* rhombohedral SnAs2S2 (#166): r2SCAN+rVV10 E_form -0.31 eV atom⁻¹
* hexagonal Y2CF2 (#186): r2SCAN E_form -2.68 eV atom⁻¹
* tetragonal Be5Cu5Pd2 (#129): PBEsol E_form -0.25 eV atom⁻¹
* trigonal Al3Y3La3LiSe14 (#143): r2SCAN+rVV10 E_form -1.84 eV atom⁻¹